DFT results

ordered Ga0.25Al0.75N (space group I-42m), neutral aluminum vacancy (site 1 of 2), 40-atom supercell
functional: PBEsol+SOC
total spin magnetic moment of the cell: 2.999 Bohr magnetons
max. atomic spin moment m_s: 0.422 Bohr magnetons
maximum absolute site-resolved orbital moment m_orb: 0.000 Bohr magnetons